Computed values

r²SCAN on r²SCAN+rVV10 geometries gives a surface Ru atom (bonded to 9 Ru, and to W of the adsorbate; level with the adsorbate-free surface's top heavy atom) beside reacted W(NtBu)2(NMe2)2 (split into C10H24N3W (on Ru) and C2H6N (on Ru)) on adsorbate-free Ru(0001) (θ = 0.63 nm⁻²) (remark: other products may be lower) a ground-state Bader charge of Ru of -0.18 e and a q_Bader(Ru) with the core hole (hole charge included) of -0.46 e.